According to PBEsol, MoBe2 (Fd-3m) has a smallest unscreened plasma frequency for any polarisation direction of 3.32 eV, an ω_p (maximum over directions) of 3.32 eV, an ω_p,a of 3.32 eV, a b-axis plasma frequency of 3.32 eV, an ω_p,c of 3.32 eV and a v_F (rms) of 5.02 10⁵ m/s. At the r²SCAN level, N5Th4Ti (Immm) shows a smallest unscreened plasma frequency for any polarisation direction of 2.51 eV, an ω_p (maximum over directions) of 4.05 eV, an ω_p,a of 4.05 eV, a b-axis plasma frequency of 3.82 eV, an ω_p,c of 2.51 eV and a v_F (rms) of 4.17 10⁵ m/s.